Formula  Symmetry  Case  Method  Remark  Result  experiment
RuTeSe  Pmn21, orthorhombic  -  DFT-PBEsol  -  hole conductivity effective mass (directional harmonic mean) 0.502 m_0; isotropic shear modulus μ (Hill approximation) 78.14 GPa; Hill-averaged Young's modulus 196.1 GPa; Poisson's ratio νH in the Hill approximation 0.255; longitudinal wave velocity of the polycrystalline aggregate 5.311 km/s  -
HfZr2TiO8  P2  +2.25% shear strain between [010] and [001]  GLLB-SC  doubtful  hole conductivity effective mass (directional harmonic mean) 3.831 m_0  -
InGaZnO4  R3m, rhombohedral  +1.5% uniaxial strain along [0001]  DFT-PBE  -  hole conductivity effective mass (directional harmonic mean) 1.086 m_0  -
wurtzite CdS  -  +4.5% shear strain between [11-20] and [0001]  DFT (LDA)  -  hole conductivity effective mass (directional harmonic mean) 0.299 m_0; energy difference ΔE with respect to the unstrained lattice 2.371 meV atom⁻¹; σ_shear 0.708 GPa  unstrained CdS (wurtzite, P63mc): hole mass = 0.8 m_e
W3MoS4Se4  Pm, monoclinic  +1.5% uniaxial strain along [010]  r2SCAN+rVV10  -  hole conductivity effective mass (directional harmonic mean) 0.716 m_0  -
HfZrO4  R-3m, rhombohedral  -  LAK  -  hole conductivity effective mass (directional harmonic mean) 0.727 m_0  -
Pt3CdO6  Cmmm, orthorhombic  on the lattice of Pt3ZnO6  DFT (r2SCAN)  doubtful  hole conductivity effective mass (directional harmonic mean) 0.831 m_0  -
Ga4Te2SeS  P3m1, trigonal  -  SCAN  -  hole conductivity effective mass (directional harmonic mean) 0.222 m_0  -
TiSiC2  P3m1, trigonal  -  DFT-PBE  -  hole conductivity effective mass (directional harmonic mean) 0.694 m_0  -
Zn2SeTe  P3m1, trigonal  +2% biaxial strain in the (10-10) plane  GLLB-SC  -  hole conductivity effective mass (directional harmonic mean) 0.226 m_0  -
CuGaCl4  Cmmm, orthorhombic  at 2 GPa  PBEsol+D3  doubtful: the gap is so narrow that the bands may be inverted  hole conductivity effective mass (directional harmonic mean) 1.881 m_0  -
Cd2ZnCl6  C2/m, monoclinic  -0.8% biaxial strain in the (010) plane  PBE+D3(BJ)  doubtful  hole conductivity effective mass (directional harmonic mean) 2.304 m_0  -
Zn6Te5S  P31m  -  mBJ  -  hole conductivity effective mass (directional harmonic mean) 0.391 m_0  -
Cd2Mg6S5Se3  P3m1, trigonal  -1.5% biaxial strain in the (0001) plane  DFT-PBEsol  -  hole conductivity effective mass (directional harmonic mean) 0.418 m_0; energy difference ΔE with respect to the unstrained lattice 3.308 meV atom⁻¹; direction-averaged in-plane stress σip (positive for tension) -1.400 GPa  -
AlTaO4  C2/m, monoclinic  -1% uniaxial strain along [010]  DFT-PBE  -  hole conductivity effective mass (directional harmonic mean) 2.801 m_0; energy difference ΔE with respect to the unstrained lattice 1.143 meV atom⁻¹; σ (uniaxial, tension positive) -2.830 GPa  -
CuGaI4  I-4  +0.75% biaxial strain in the (001) plane  DFT-PBEsol  -  hole conductivity effective mass (directional harmonic mean) 0.755 m_0; energy difference ΔE with respect to the unstrained lattice 0.063 meV atom⁻¹; direction-averaged in-plane stress σip (positive for tension) 0.059 GPa  -